Computed values

[r2SCAN meta-GGA] Sc3Ag2Zn (P4/mmm): lowest optical phonon at the zone centre (negative if imaginary) = 78.76 cm⁻¹
[r2SCAN meta-GGA] CsGaSe2 (No. 15) (remark: doubtful): electron effective mass = 0.69 m_e
[MACE-MPA-0 (machine-learned potential)] Sr4In6O12Te (No. 217): longitudinal speed of sound in a polycrystal = 3.943 km/s, transverse speed of sound in a polycrystal = 1.318 km/s, elastic Debye temperature = 154.6 K
[r2SCAN+D3(BJ)] In2BiSbSe4Te2 (Cm): hole mass (harmonic mean over directions) = 0.428 m_e, highest zone-centre vibration of the computed cell = 188.9 cm⁻¹, energy of mixing from InSbSe2Te and InBiSe2Te in the P3m1 structure = -0.105 meV/atom